First-principles data

| crystal | symmetry | system | method | remark | result |
|---|---|---|---|---|---|
| RuAl | Pm-3m | Sn on Ru's site | RPBE | not checked against measurements; may not be converged with the cell's size | formation energy relative to the most stable Sn site in the extreme Ru-rich limit, where a native defect has zero formation energy 1.86 eV; formation energy relative to the most stable Sn site in the extreme Al-rich limit, where a native defect has zero formation energy 0.00 eV; formation energy relative to the most stable Sn site, at the midpoint of the chemical potential range 0.82 eV |
| CoSi2 | Fm-3m | interstitial Sn | r2SCAN | not checked against measurements; may not be converged with the cell's size | formation energy relative to the most stable Sn site in the extreme Co-rich limit, where a native defect has zero formation energy 4.06 eV; formation energy relative to the most stable Sn site in the extreme Si-rich limit, where a native defect has zero formation energy 3.59 eV; formation energy relative to the most stable Sn site, at the midpoint of the chemical potential range 3.82 eV |